Calculated properties

crystal & symmetry & theory & remark & alloy formation enthalpy from the Immm parent compounds Sr3SeTe2 and Ba3SeTe2 [meV per atom] \\
\hline
Ba3Sr3Se2Te4 & C2, no. 5 & LDA & doubtful: it includes the strain energy of another functional's geometry & 14.85 \\